formula & case & method & remark & energetically favored charge state with the Fermi level at the top of the valence band of amorphous HfO2 [e] & stable charge state with the Fermi level at the conduction band minimum of a-HfO2 [e] \\
\hline
interstitial O near the interface of amorphous HfO2 on amorphous SiO2 & 2.1 Å into the amorphous HfO2 from interface 2, bonded to 1 Hf + 1 Si at charge 0, bonded to 2 Hf + 1 Si at charge -2 & HSE06 & one site in one model; shallow levels aren't counted; the defect moves or rebonds away from this site; its depth differs with its charge & 0.00 & -2 \\
O_i near the a-HfO2/a-Al2O3 interface & at a depth of 1.8 Å in amorphous HfO2 from interface 1, bonded to 2 Al + 1 O for q = +2 and to 4 Al for q = -2 & HSE06 & one site in one model; shallow levels aren't counted; the defect moves or rebonds away from this site; its depth differs with its charge & 2 & -2 \\